Simulation summary

When the gas-phase electron-impact dissociative ionization e + V(NH2)4 → V(NH2)3⁺ + NH2 + 2e is calculated with ωB97M-V//ωB97X-D3(BJ) (remark: not checked against measurements), the 0 K thermochemical threshold energy is 10.20 eV.

We ran PBE0-D3(BJ)//ωB97X-D3(BJ) on the gas-phase dissociative electron attachment e⁻ + Hdmap → CH2NMe2⁻ + CH3CHOH (parent molecule: 1-dimethylamino-2-propanol) (remark: not checked against measurements) and found that its 0 K thermochemical threshold energy is 3.63 eV.

We ran ωB97M-V//ωB97X-D3(BJ) on the gas-phase conversion of MoCl5 to MoCl4I via protonolysis by HI with release of HCl (remark: this method missed its lab check on activation energies) and found that its activation enthalpy ΔH‡ at 298 K for the doublet pathway from isolated reactants is 28.2 kJ mol⁻¹.

We ran DD-PBE0 on HSE06 geometries on the Ru_Hf defect in monoclinic HfO2 (space group P21/c, monoclinic) (charge +2, spin 1, about C1 symmetry, nucleus: O with 1 Ru at 1.91 Å and 2 Hf at 2.19 Å, 1.91 Å from the atom with the most spin) and found that its isotropic ¹⁷O HFCC is -8.00 MHz, its b(¹⁷O) in A∥ = a + 2b is -14.1 MHz, its electric quadrupole interaction constant eQV_zz/h of O-17 is -6.38 MHz and its integrated spin magnetization in the atom's Voronoi volume is 0.216 electrons.